DFT results

harmonic transition-state theory on RPBE//rev-vdW-DF2 predicts that dissociation of adsorbed H2 into 2 adsorbed H atoms on Ir(211) at a F precoverage of 14.6 nm⁻² (1.09 nm² surface supercell) (remark: the layer has a lower arrangement that the search missed; the layer rearranges into a higher form than its reference, and a lower one may exist; getting through the layer probably has a higher barrier) has a log10 of the forward rate constant in s⁻¹ (200 °C) of 3.1, a log10 of the forward rate constant in s⁻¹ (300 °C) of 4.2, a log10 of the forward rate constant in s⁻¹ (400 °C) of 5.0 and a log10 of the reaction probability per collision from the gas (300 °C, if the layer doesn't block it) of -7.8. r2SCAN+rVV10//rev-vdW-DF2 predicts that CH2CH(O)CCH(ads) on Rh(100) (remark: the same calculation in rev-vdW-DF2 missed its lab check) has a formation energy (against CH4(g), H2O(g) and H2(g)) of 4.18 eV. DFT (PBEsol) gives the band of the umbrella of CH3 bonded to C (mixed with the wag of CH2 bonded to C and N; 2 modes per cell) at the reacting site after the step O-H* + SiMe3(NEt2) → O-SiMe2(NEt2)* + CH4 on α-cristobalite SiO2(101) with a single-silanol density of 4.9 nm⁻² (1.6 nm² supercell) (remark: not checked against measurements; the product may have lower forms) an infrared intensity (per cell, field normal to the surface) of 17 km/mol. DFT (r2SCAN) gives interstitial O in amorphous In-Ga-Zn oxide (In:Ga:Zn = 3:1:1) (at a site where it rests at charge 0 as a peroxide ion, with O bonded to Zn at 1.97 Å, Ga at 2.04 Å, and O bonded to In at 2.09 Å, In at 2.19 Å, Fermi level at the conduction band minimum, against ½O2) (remark: a learned potential made the glass; not checked against measurements, and a related check on crystals missed; a single hole may be bound too weakly; one site in one model; includes a lasting rearrangement of the glass) a formation energy (charge -1) of 0.64 eV.